Q: What does transition-state theory on rev-vdW-DF2//r2SCAN+rVV10 give for the reaction O-H* + Si3H8 → O-SiH(SiH3)2* + H2 on methyl-terminated amorphous SiO2 with residual OH (2.8 Si-CH3 and 1.4 OH per nm²), a model of SiOCH (1.45 nm² periodic slab, gas held at 10 Pa) (remark: this method missed its lab check on sticking probabilities; one patch of a glass that a learned potential made; the slab may have a lower form)?
A: The log10(r_net / s⁻¹) per site at 150 °C, competing reactions neglected is -13.1, the log10(r_net / s⁻¹) per site at 250 °C, competing reactions neglected is -10.7, the log10(r_net / s⁻¹) per site at 350 °C, competing reactions neglected is -9.1 and the log10(r_net / s⁻¹) per site at 450 °C, competing reactions neglected is -7.9.

Q: What does transition-state theory on r2SCAN+rVV10 give for the reaction [C2HN3]H* + RuO4 → [C2HN3]ORuO2(OH)* at a full inhibitor layer of 1,2,4-triazole (bound by triazole + NH2* → C2H2N3* + NH3; 3.4 per nm²), less one molecule per cell, on amorphous Si3N4 surface with 4.3 NH2 nm⁻² and 4.3 NH nm⁻² (1.16 nm² periodic slab, gas held at 10 Pa) (remark: not checked against measurements; its edge-sharing tetrahedra may be unusually reactive; one patch of a glass that a learned potential made; the slab has a lower form; with estimated vibrations)?
A: The log10(r_net / s⁻¹) per site at 150 °C, competing reactions neglected is -5.6, the log10(r_net / s⁻¹) per site at 250 °C, competing reactions neglected is -4.5 and the log10(r_net / s⁻¹) per site at 350 °C, competing reactions neglected is -3.7.

Q: What does transition-state theory on rev-vdW-DF2//r2SCAN+rVV10 give for the reaction Hf(NEtMe)4 → Hf(NEtMe)3* + NEtMe* (Hf(NEtMe)4 = tetrakis(ethylmethylamido)hafnium) at a full inhibitor layer of acetic acid (bound by AcOH → C2H3O2* + ½ H2; 7.6 per nm²), less one molecule per cell, on Ru (0001), bare (1.57 nm² periodic slab, gas held at 10 Pa) (remark: not checked against measurements; from a constrained structure, not a true saddle; the final products' energy is unknown; with estimated vibrations)?
A: The log10(r_net / s⁻¹) per site at 150 °C, competing reactions neglected is -47.2, the log10(r_net / s⁻¹) per site at 250 °C, competing reactions neglected is -39.6 and the log10(r_net / s⁻¹) per site at 350 °C, competing reactions neglected is -34.3.